face-centered cubic Ta by AM05 → N(E) within ~0.2 eV of E_F 1.234 states/eV per atom, average v_F 5.546 10⁵ m/s
Sc5Rh4Pd [P4/mmm], on the lattice of Sc5Co4Pd by GGA-PBEsol → N(E) within ~0.2 eV of E_F 0.445 states/eV per atom